ordered Sn0.25Si0.75(11-20) slab (space group P3m1), 8.0 Å film, hydrogen-capped
functional: GGA-PBE
calculated band gap: 1.55 eV

ZrSiO4(1 0 0) slab (space group I-4m2), 7.4 Å film
functional: HSE06@PBE
calculated band gap: 4.91 eV
experiment: bulk ZrSiO4 (amorphous): band gap 6.0 eV

KO4I (space group I41/a)
functional: PBE0@PBE
calculated band gap: 5.21 eV

InAlO3 (space group R32)
functional: GGA-PBE
calculated band gap: 2.57 eV